Simulation summary

According to r²SCAN+rVV10, HCOOH on hydroxylated bixbyite In2O3(111) with 3.4 bridging OH per nm² (coverage 0.56 per nm², reacted: split into CHO2 (on In) and H (on O), 1 O-H bond opened) (remark: not checked against measurements; other products may be lower) has a reactive adsorption energy relative to the gas-phase molecule (negative = exothermic) of -1.75 eV.
According to r²SCAN, Ge substituting for Al at a mixed (a+c) threading dislocation in AlN [P6_3mc] (slip vector 1/3⟨11-23⟩, slip plane (1-100), line sense [0001], minimum-energy core found, single defect in a cell 10.0 Å long along the line) has a shortest interatomic distance from Ge in the bulk crystal (charge state +1) of 1.87 angstrom and a Löwdin charge of Ge in the bulk, charge state +1 of 1.27 e.
According to PBEsol on HSE06 geometries, Hf_Zr-F_O in m-ZrO2 (charge 0, spin 1/2, on the O site with 3 Zr at a mean 2.09 Å, about C1 symmetry, nucleus: Zr with 7 O at 2.07 to 2.26 Å, 3.39 Å from the atom with the most spin) (remark: hardly checked against measurements for such a metal; much of the isotropic part may be the PAW potential's error; the isotropic part is numerically unsure by about 3 MHz; the orbital term is left out, and may be large; the isotropic part lacks core polarization) has a ⁹¹Zr isotropic hyperfine coupling constant of -5.83 MHz.
At the PW6B95-D3(BJ)//ωB97X-D3(BJ) level, the gas-phase ligand exchange Hf(N(CH3)2)3Cp + BH3 → HfH(N(CH3)2)2Cp + BH2N(CH3)2 (remark: not checked against measurements) shows an enthalpy of the singlet transition state for step 2 of 2 relative to the separated reactants at 298 K of -130.1 kJ/mol.
According to PBEsol, diffusion of the interstitial H along the Σ5 (001) twist grain boundary in diamond-cubic Si (in the -1 charge state) (remark: not checked against measurements; no finite-size charge correction) has a migration barrier along [310] of 0.72 eV.
According to r²SCAN+rVV10 with HSE06 band edges, a Ru_Mg center in ordered Mg0.5Zn0.5Se [P-4m2] (chemically ordered alloy) has a q_max (stable charge states) of 2 e and a lowest stable defect charge state of -1 e.
According to r²SCAN, a freestanding 4.8-nm-thick (110)-oriented thin film of CuAl2 [I4/mcm] (45 atomic layers, symmetric Al termination, as-cut d12 = 1.35 Å to the subsurface Al layer) (remark: this method missed its lab check on elements' work functions) has a WF of 4.50 eV.
At the r²SCAN level, an O atom (bonded to 2 In and 1 Ga; 2.33 Å from the defect) at interstitial H (charge +1; as a hydroxyl; nearest metals Zn at 2.6 Å, Ga at 2.8 Å, In at 2.8 Å, In at 2.8 Å and Ga at 2.9 Å) in amorphous In-Ga-Zn oxide (In:Ga:Zn = 2:1:3) (remark: such values missed their lab check; a learned potential made the glass; includes a lasting rearrangement of the glass) shows a ¹⁷O quadrupolar coupling constant C_Q of 4.54 MHz and an EFG asymmetry parameter η of 0.85.
At the CCSD(T)//ωB97X-D3(BJ) level, Pt(CH3)2(CO)2 + Si2H6 → Pt(SiH3)2(CH3)2(CO)2 (gas phase, oxidative addition) (remark: the same calculation in ωB97M-V missed its lab check on activation energies; its basis overbinds saddles with such heavy atoms, so the barrier is probably too low) shows an activation enthalpy ΔH‡ at 298 K for the singlet pathway from isolated reactants of 86.5 kJ/mol.
At the RPBE on rescaled r²SCAN geometries level, P trapped at a vacancy of Al in TiAl3 [I4/mmm] (the lowest of the inequivalent Al sites) (remark: not checked against measurements) shows a log10 of the vacancy-to-host-atom ratio at which half of the phosphorus is trapped at 100 °C of -57.2, a log10 of the vacancy-to-host-atom ratio at which half of the phosphorus is trapped at 400 °C of -32.0 and a log10 of the vacancy-to-host-atom ratio at which half of the phosphorus is trapped at 800 °C of -20.3.
At the r²SCAN with semicore states level, an O atom (bonded to 2 Ga and 1 Zn at 1.84 to 1.97 Å) (the higher in coupling of 2 such) in amorphous GaZnO_x (Ga/Zn = 2/1) (no defects, quench #6) (remark: such values missed their lab check; a learned potential made the glass) shows a ¹⁷O quadrupolar coupling constant C_Q of 5.32 MHz.
At the DLPNO-CCSD(T)/CBS//B3LYP-D4 plus ωB97M-V/SMD solvation level, the aqueous cleavage of the Si-C bond of Si(CH3)(OH)2-CH3 (a cluster model of a low-k organosilicate) by OH⁻ (3 further explicit waters, etchant at 1 mol/L, associative path) (remark: this method missed its lab check) shows a G_rel of the reactant complex (RC) at 25 °C, with the infinitely separated reactants set to zero of -2.6 kJ/mol, a relative Gibbs energy of TS1 (Si-O formation, 25 °C, separated reactants taken as zero) of 67.9 kJ/mol, a G_rel of the intermediate (adduct, 25 °C, separated reactants as reference) of 55.5 kJ/mol, a ΔG of TS2 vs. separated reactants (Si–C cleavage + H transfer, 25 °C) of 134.2 kJ/mol and a product-complex free energy at 25 °C, referenced to the free reactants of -97.8 kJ/mol.
At the HSE06 level, an interstitial C defect in the near-interface region of an Al2O3/4H-SiC(0001) stack (1.7 Å into the 4H-SiC from interface 2, the C face, (000-1), of 4H-SiC against Al2O3, bonded to 2 C at charge +2, bonded to 2 C + 1 Si at charge -2) (remark: one site in one model; the defect moves or rebonds away from this site) shows a total spin magnetic moment (q = -2) of 0.00 Bohr magnetons, a minimum bond length at the C atom (C–C bond), charge state -2 of 1.594 angstrom and an IAO charge of the C atom, charge state -2 of -0.60 e.
At the r²SCAN ΔSCF level, an O atom (neighbours Ga at 1.89 Å (which has 4 O), Zn at 1.92 Å (3 O), Zn at 2.06 Å (4 O), Zn at 2.29 Å (4 O); 2.72 Å from the defect) at an O vacancy (charge +2; the missing O was bonded to 1 Ga and 3 Zn; nearest metals Zn at 2.0 Å, Zn at 2.4 Å, Zn at 2.6 Å, Ga at 2.6 Å and Zn at 3.0 Å) in amorphous GaZnO_x (Ga/Zn = 1/5) (remark: not checked against measurements; a learned potential made the glass; without the cell's charged background, about 0.2 eV higher per unit of positive charge) shows a ΔEB(O 1s) with respect to the pristine-film O average of 0.49 eV.
According to r²SCAN, a Zn atom (bonded to 4 O; to 5 O without the defect; 3.40 Å from the defect) at an O vacancy holding one H (charge -1; as H on metal; the missing O was bonded to 1 Ga and 3 Zn; nearest metals Zn at 1.8 Å, Zn at 1.9 Å, Ga at 2.3 Å, Zn at 2.4 Å and Zn at 3.3 Å) in amorphous GaZnO_x (Ga/Zn = 1/2) (remark: such values missed their lab check; a learned potential made the glass; metals trap two of the electrons, and in HSE06 such forms are almost never as stable as charge +1; includes a lasting rearrangement of the glass; the sign means little, as η is near 1) has an electric quadrupole interaction constant C_Q(⁶⁷Zn) of -26.1 MHz and an EFG asymmetry parameter η of 0.99.
At the r²SCAN level, BAs [F-43m] (pure shear stress on the (001) plane in the [100] direction) shows a B-As bond length (most elongated bond of this type) under a shear strain of 17.5% of 2.174 angstrom, a B-As bond length (most elongated bond of this type) under a shear strain of 21% of 2.193 angstrom, a B-As bond length (most elongated bond of this type) under a shear strain of 24.5% of 2.217 angstrom, a B-As bond length (most elongated bond of this type) under a shear strain of 28% of 2.240 angstrom, a B-As bond length (most elongated bond of this type) under a shear strain of 31.5% of 2.263 angstrom and a B-As bond length (most elongated bond of this type) under a shear strain of 35% of 2.287 angstrom.
According to r²SCAN+rVV10, one Cd atom on free-standing monolayer h-BN with a 21.8° tilt boundary of pentagons and heptagons, with N-N bonds (where it lands from below) (remark: this method missed its lab check) has a height relative to the layer mid-plane (negative below) of -3.24 angstrom.
According to r²SCAN on HSE06 geometries, V_O-Sc_Hf in ordered Hf0.5Zr0.5O2 [Pc] (polar orthorhombic phase, alternating Hf/Zr (001) layers, charge state +2, S = 1/2, O site coordinated by 2 Hf and 1 Zr (average distance 2.11 Å), approximately C1 symmetry) has a sum of Hf atomic spin populations of -0.01 electrons, a sum of O atomic spin populations of 1.04 electrons, a sum of Sc atomic spin populations of -0.01 electrons and a sum of Zr atomic spin populations of -0.03 electrons.
According to PBEsol ΔSCF on r²SCAN+rVV10 geometries, a surface O atom (bonded to H and Hf, and to Al of the adsorbate; 0.1 Å above the adsorbate-free surface's top heavy atom) beside the adsorbed product of the step O-AlMeCl* + H2O → O-AlCl(OH)* + CH4 (earlier: AlMe2Cl monomer binds at O-H and loses Me as CH4) on hydroxylated monoclinic HfO2 (-111) facet with 2.3 terminal OH and 2.3 μ-OH groups per nm² (0.76 nm⁻² coverage) (remark: its lab check passed, but had no case like this; the product may have lower forms) has an EB(O 1s) (adsorbate-free surface E_vac = 0, calibrated to one experimental line) of 537.67 eV and a binding energy offset of the oxygen 1s photoemission peak from the substrate's own peak of 2.32 eV.
According to DD-PBE0 on HSE06 geometries, H_i-Fe_Ga in β-Ga2O3 [C2/m] (charge 0, spin 2, on the Ga site with 6 O at a mean 2.00 Å, about C1 symmetry, nucleus: Fe with 6 O at 1.99 to 2.30 Å, part of the defect and with the most spin) (remark: transition-metal guests' couplings missed their lab check; the orbital term is left out, and may be large) has an isotropic component of the ⁵⁷Fe A tensor of -20.1 MHz and an axial component T of the ⁵⁷Fe hyperfine tensor (A∥ = a_iso + 2T) of 5.91 MHz.
According to rev-vdW-DF2, the band of the Mo-Cl stretch of Cl bonded to Mo (one mode per cell) at the reacting site after the step MoO2Cl2 → MoO2Cl* + Cl* on clean germanium (100) surface with p(2×2) dimer buckling (1.3 nm² per periodic cell) (remark: the product may have lower forms) has a harm. freq. of 391 1/cm.
According to r²SCAN-D4//ωB97X-D3(BJ), gas-phase ligand exchange between InF3 and SiCl4 to form InClF2 and SiCl3F (remark: not checked against measurements; part of the path wasn't followed, so the barrier may be higher) has an enthalpy change from the separated reactants to the singlet activated complex at 298 K of -26.7 kJ/mol.
At the r²SCAN level, an O atom (bonded to 3 In and 1 Ga; 3.33 Å from the defect) at an O vacancy (charge 0; the missing O was bonded to 3 In and 1 Zn; nearest metals In at 1.7 Å, Zn at 1.8 Å, In at 2.1 Å, In at 2.6 Å and Zn at 3.5 Å) in non-crystalline In–Ga–Zn oxide with [In]:[Ga]:[Zn] = 2:1:2 (remark: such values missed their lab check; a learned potential made the glass) shows a ¹⁷O quadrupolar coupling constant C_Q of -4.52 MHz and an EFG asymmetry parameter η of 0.56.
At the r²SCAN level, As on Si's site next to Zr on Si's site in α-quartz SiO2 [P3221] (in its lowest form at each charge) (remark: not checked against measurements) shows a min eig(Pij), elastic dipole tensor, q = +1, EF − E_VBM = 0 (positive for expansion) of -1.9 eV, an elastic dipole tensor, middle principal component, q = +1, EF at VBM, positive if the defect expands the lattice of 4.8 eV and a maximum eigenvalue of the elastic dipole tensor Pij for q = +1 and EF = E_VBM (positive = expansive) of 9.5 eV.